Formula & Space group & Functional & Remark & Energy of mixing from PbSn4Te5 and PbCd4Te5 in the I4/m structure [meV/atom] \\
\hline
PbCd3SnTe5 & Cm & DFT-r2SCAN & doubtful: the cell and its end members may not have kept one structure & -0.111 \\